DFT results

reaction AlH(EtCp)* → Al(EtCp)* + H* on Al/Ru-terminated RuAl(110)
functional: r2SCAN+rVV10//rev-vdW-DF2
remark: the same calculation in rev-vdW-DF2 missed its lab check; an adsorbate's ring lies on the surface, and has nearly left its metal; no saddle, as the path falls straight to the products; the slab's lower magnetic state isn't used; the top lies below the separated reactants or products
E_max(proposed path) − E(adsorbed reactant): -0.13 eV